Cl1 F2 Na1 Sn1(010) surface [P21/m], 9.9 Å slab; HISS; ionization potential 6.63 eV
Ga1 Ge1 Se1 [R-3m], 2D form, 2L; HSE06+D3; ionization potential 5.36 eV
Al5 P3 Sb2(100) surface [Imm2], 4.1 Å slab; DFT-LDA; ionization potential 5.83 eV
Ag2 S3 Si1(100) surface [Cmc21], 11.4 Å slab; HLE17; ionization potential 7.28 eV
Fr2 Te3(110) surface [Cmc21], 13.9 Å slab; r²SCAN+D4; ionization potential 4.05 eV
Mg2 S2 Se1 Zn1(110) surface [Cmc21], 6.0 Å slab; r2SCAN meta-GGA; ionization potential 6.54 eV
Ca1 O4 Sb2 [C2/m], 2D form, 2L; r²SCAN+rVV10; ionization potential 5.25 eV
Hf1 N2 Zn1(11-20) surface [R-3m], 13.2 Å slab; HSE06 hybrid DFT; ionization potential 4.84 eV
Mg3HfTi2N6 [C2/m], (010) surface, 9.2 Å film; HSE06 hybrid DFT; ionization potential 4.99 eV
YAgS2, (001) film, about 12 Å thick (on the ordered crystal's own axes), with O for the outermost S; DFT (PBEsol); ionization potential 3.61 eV
O3 Re1 Sr1(110) surface [C2/m], 15.6 Å slab; LAK; ionization potential 3.56 eV
δ-LiAlO2(110) surface, 6.9 Å slab; r2SCAN meta-GGA; ionization potential 5.74 eV
La2AsSb [P63/mmc], (11-20) surface, 8.8 Å film; r2SCAN meta-GGA; ionization potential 3.50 eV
Ca1 N2 Ti1(100) surface [Pmmn], 3.6 Å slab; DFT-LDA; ionization potential 3.77 eV
Cl4 Cs2 I2 Te1(101) surface [I4/mmm], 12.5 Å slab; optPBE-vdW; ionization potential 5.98 eV
Bi1 Ca1 Cu1, (110) surface slab, ~9 Å thick, outermost Ca replaced by Sr; r2SCAN meta-GGA; ionization potential 2.71 eV
Be1 Hg4 Te5, (010) surface slab, ≈9-Å-thick layer with the outermost Te substituted by S, indices in the ordered crystal's lattice basis; r2SCAN meta-GGA; ionization potential 5.52 eV
Bi1 Sb1 Sc2 Te6 [Cm], 2D form, 2L; r²SCAN+rVV10 (remark: doubtful); ionization potential 5.35 eV
CuInS2 [R3m], (11-20) surface, 3.9 Å film; DFT (PBEsol); ionization potential 5.43 eV [experimental value: CuInS2 (I-42d): ionisation energy 5.05 eV]
Br6 Cd1 In1 Tl1(11-20) surface [P312], 10.5 Å slab; HSE06 hybrid DFT; ionization potential 7.64 eV
Al1 Au1 S2(101) surface [P42/m], 4.2 Å slab; WC; ionization potential 5.42 eV
Ba2 O1 P2 Sr2(100) surface [I4/mmm], 4.8 Å slab; r²SCAN+D4; ionization potential 2.29 eV
Re2 S1 Se1 Te2 [P-1], 2D form, 1 monolayer; mBEEF; ionization potential 5.26 eV
I1 Mg1 Sb1 Se2(100) surface [C2/m], 6.6 Å slab; r2SCAN meta-GGA; ionization potential 5.71 eV